First-principles data

AlCdAgTe3 [Cm], (001)-plane biaxial strain: -0.8%; DFT (PBEsol); volume 31.2 Å³ per atom
LiK4RbAs2 [R-3m]; optB86b-vdW (remark: doubtful: it includes the strain energy of another functional's geometry); formation energy -0.43 eV per atom